Simulation summary

r2SCAN with HSE06 band edges gives B-site Be (BeB) in okayamalite (Ca₂SiB₂O₇) (remark: further charges may be stable) a ZPL (e⁻ capture at q = 0) of 6.20 eV, a dFC (electron capture, initial charge state 0) of 1.27 eV, an avg. phonon energy (e⁻ capture at q = 0) of 73 meV, a lower bound on the Huang–Rhys factor S for electron capture in charge state 0 of 17.3, a classical barrier height Eb for radiationless electron capture at defect charge 0 of 4.80 eV and a luminescence peak if a centre of charge 0 captures an electron radiatively of 4.93 eV.
hybrid DFT (HSE06) predicts that the (10-14) Ca₄MgSe₅ surface [R-3m] (terminated by Se (out of CaSe) over Ca (out of CaSe), Se (out of CaSe), Ca (out of CaSe) and MgSe, from the bulk band edges) has a valence band maximum below the vacuum level of 6.18 eV.
hybrid DFT (HSE06) predicts that a Sr-site vacancy (VSr) in Sr₂YAg₅S₆ [C2/m] (remark: further charges may be stable) has a charge-state transition level (0/2−) referenced to the VBM of 0.34 eV and a charge-state transition level (0/2−) under the CBM of 1.95 eV.
r2SCAN+rVV10 predicts that the (10-1) surface of Sr2ZnBiN [P21/m] (ending in Bi over Sr) has a mean in-plane tensile surface stress of 0.2 N/m.